Computed values

- monoclinic Re3S5Te (space group Cm, #8): BEEF-vdW density of electronic states g(E) within roughly 0.4 eV on either side of the Fermi level 0.530 states/eV per atom